We ran r2SCAN+rVV10 on amorphous Zn75In17Sn8 oxide (remark: a learned potential made the glass) and found that its density is 5.99 g cm⁻³.
When amorphous Hf$_{0.83}$Pb$_{0.12}$Si$_{0.05}$O$_{1.88}$ is calculated with r2SCAN+rVV10 (remark: a learned potential made the glass), the density is 8.893 g cm⁻³, the modulus of elasticity is 128.551 GPa, the mean cationic coordination number ⟨CN⟩ is 6.090, the average bond length is 2.135 Å and the E$_{form}$ is -3.474 eV/atom.
We ran r2SCAN+rVV10 on amorphous Al$_{0.66}$La$_{0.34}$O$_{x}$ (remark: a learned potential made the glass) and found that its density is 4.562 g cm⁻³, its modulus of elasticity is 111.534 GPa, its mean cationic coordination number ⟨CN⟩ is 5.383, its average bond length is 2.133 Å and its E$_{form}$ is -3.431 eV/atom.
We ran r2SCAN+rVV10 on amorphous silicon zirconium magnesium oxynitride (Si$_{0.65}$Zr$_{0.19}$Mg$_{0.16}$O$_{0.684}$N$_{0.771}$) (remark: a learned potential made the glass) and found that its density is 3.422 g cm⁻³, its modulus of elasticity is 151.537 GPa, its mean cationic coordination number ⟨CN⟩ is 4.480, its average bond length is 1.887 Å and its E$_{form}$ is -2.040 eV/atom.
We ran r2SCAN+rVV10 on amorphous Ge31Te37Se32 (remark: a learned potential made the glass) and found that its density is 4.90 g cm⁻³.
We ran r2SCAN+rVV10 on a-Hf-La-O (cation ratio Hf:La = 64:36) (remark: a learned potential made the glass) and found that its density is 8.170 g cm⁻³, its modulus of elasticity is 118.305 GPa, its mean cationic coordination number ⟨CN⟩ is 6.580, its average bond length is 2.257 Å and its E$_{form}$ is -3.766 eV/atom.
When amorphous Al57Si33Y10 oxide is calculated with r2SCAN+rVV10 (remark: a learned potential made the glass), the density is 3.069 g cm⁻³, the modulus of elasticity is 107.973 GPa, the mean cationic coordination number ⟨CN⟩ is 4.496, the average bond length is 1.830 Å and the E$_{form}$ is -3.186 eV/atom.
We ran a learned potential on amorphous La$_{0.51}$Si$_{0.41}$Mg$_{0.08}$O$_{1.67}$ and found that its density is 4.724 g cm⁻³, its atomic density is 68.364 atoms/nm³ and its mean cationic coordination number is 5.782.
When amorphous Zn62Ge30In8 oxide is calculated with r2SCAN+rVV10 (remark: a learned potential made the glass), the density is 5.23 g cm⁻³.
When amorphous Fe$_{0.58}$Cr$_{0.32}$B$_{0.1}$ is calculated with r²SCAN (remark: a learned potential made the glass), the density is 7.113 g cm⁻³, the average coordination number is 12.505, the average bond length is 2.572 Å and the E$_{form}$ is 0.240 eV/atom.
When amorphous Zn79Ga13In8 oxide is calculated with r2SCAN+rVV10 (remark: a learned potential made the glass), the density is 5.56 g cm⁻³.
When amorphous Zn$_{0.7}$Zr$_{0.22}$In$_{0.08}$O$_{1.26}$ is calculated with r2SCAN+rVV10 (remark: a learned potential made the glass), the density is 5.596 g cm⁻³, the modulus of elasticity is 97.869 GPa, the mean cationic coordination number ⟨CN⟩ is 4.719, the average bond length is 2.038 Å and the E$_{form}$ is -2.139 eV/atom.
When amorphous Hf59Al41 oxynitride with 46% N is calculated with r2SCAN+rVV10 (remark: a learned potential made the glass), the density is 7.64 g cm⁻³.
We ran r²SCAN on amorphous W-Si (30 at.% Si, balance W) (remark: a learned potential made the glass) and found that its density is 15.0 g cm⁻³.
When amorphous Si$_{0.51}$Ge$_{0.25}$Sr$_{0.24}$O$_{1.76}$ is calculated with r2SCAN+rVV10 (remark: a learned potential made the glass), the density is 3.32 g cm⁻³.
When amorphous Sb11Se89 is calculated with r2SCAN+rVV10 (remark: a learned potential made the glass), the density is 4.50 g cm⁻³.
We ran r2SCAN+rVV10 on amorphous Si$_{0.93}$Al$_{0.07}$O$_{1.96}$ (remark: a learned potential made the glass) and found that its density is 2.275 g cm⁻³, its modulus of elasticity is 72.177 GPa, its mean cationic coordination number ⟨CN⟩ is 3.990, its average bond length is 1.628 Å and its E$_{form}$ is -2.965 eV/atom.
We ran a learned potential on amorphous Al63Si37 oxynitride with 21% N and found that its density is 2.802 g cm⁻³, its atomic density is 83.289 atoms/nm³ and its mean cationic coordination number is 4.225.
When amorphous In$_{0.74}$Si$_{0.18}$Sn$_{0.08}$O$_{1.63}$ is calculated with r2SCAN+rVV10 (remark: a learned potential made the glass), the density is 6.130 g cm⁻³, the modulus of elasticity is 104.566 GPa, the mean cationic coordination number ⟨CN⟩ is 5.388, the average bond length is 2.080 Å and the E$_{form}$ is -2.023 eV/atom.
When amorphous Hf$_{0.43}$Al$_{0.35}$Si$_{0.22}$O$_{1.82}$ is calculated with r2SCAN+rVV10 (remark: a learned potential made the glass), the density is 5.956 g cm⁻³, the modulus of elasticity is 123.929 GPa, the mean cationic coordination number ⟨CN⟩ is 5.207, the average bond length is 1.940 Å and the E$_{form}$ is -3.357 eV/atom.
We ran r2SCAN+rVV10 on amorphous Si$_{0.79}$Mg$_{0.13}$Al$_{0.08}$O$_{1.83}$ (remark: a learned potential made the glass) and found that its density is 2.45 g cm⁻³.
We ran r2SCAN+rVV10 on amorphous Ta$_{0.47}$Ti$_{0.21}$W$_{0.16}$Zr$_{0.16}$O$_{2.39}$ (remark: a learned potential made the glass) and found that its density is 6.435 g cm⁻³, its modulus of elasticity is 97.759 GPa, its mean cationic coordination number ⟨CN⟩ is 5.732, its average bond length is 1.977 Å and its E$_{form}$ is -3.004 eV/atom.
We ran r2SCAN+rVV10 on amorphous Sn$_{0.39}$Zn$_{0.35}$Mg$_{0.26}$O$_{1.39}$ (remark: a learned potential made the glass) and found that its density is 5.641 g cm⁻³, its modulus of elasticity is 122.217 GPa, its mean cationic coordination number ⟨CN⟩ is 5.094, its average bond length is 2.042 Å and its E$_{form}$ is -1.967 eV/atom.
When amorphous Sn40Zn36In24 oxide is calculated with r2SCAN+rVV10 (remark: a learned potential made the glass), the density is 6.45 g cm⁻³.
When amorphous Co$_{0.62}$B$_{0.29}$C$_{0.09}$ is calculated with r²SCAN (remark: a learned potential made the glass), the density is 7.79 g cm⁻³.
We ran r2SCAN+rVV10 on amorphous Ti$_{0.76}$La$_{0.24}$O$_{1.88}$ (remark: a learned potential made the glass) and found that its density is 4.59 g cm⁻³.
When amorphous hafnium silicon lanthanum oxynitride (Hf$_{0.5}$Si$_{0.37}$La$_{0.13}$O$_{1.581}$N$_{0.236}$) is calculated with r2SCAN+rVV10 (remark: a learned potential made the glass), the density is 6.566 g cm⁻³, the modulus of elasticity is 112.147 GPa, the mean cationic coordination number ⟨CN⟩ is 5.476, the average bond length is 2.060 Å and the E$_{form}$ is -3.167 eV/atom.
We ran r2SCAN+rVV10 on amorphous P5Te52Se43 (remark: a learned potential made the glass) and found that its density is 5.06 g cm⁻³.
When amorphous Fe$_{0.46}$B$_{0.31}$Co$_{0.13}$Ti$_{0.1}$ is calculated with r²SCAN (remark: a learned potential made the glass), the density is 6.86 g cm⁻³.
We ran r2SCAN+rVV10 on amorphous Bi$_{0.35}$Al$_{0.19}$Te$_{0.46}$O$_{1.73}$ (remark: a learned potential made the glass) and found that its density is 6.279 g cm⁻³, its modulus of elasticity is 47.437 GPa, its mean cationic coordination number ⟨CN⟩ is 4.514, its average bond length is 2.073 Å and its E$_{form}$ is -1.552 eV/atom.
We ran r2SCAN+rVV10 on amorphous Ta$_{0.76}$Ti$_{0.14}$Si$_{0.1}$O$_{2.38}$ (remark: a learned potential made the glass) and found that its density is 6.70 g cm⁻³.
When amorphous silicon boron aluminum oxynitride (Si$_{0.75}$B$_{0.13}$Al$_{0.12}$O$_{1.458}$N$_{0.278}$) is calculated with r2SCAN+rVV10 (remark: a learned potential made the glass), the density is 2.289 g cm⁻³, the modulus of elasticity is 79.793 GPa, the mean cationic coordination number ⟨CN⟩ is 3.864, the average bond length is 1.636 Å and the E$_{form}$ is -2.562 eV/atom.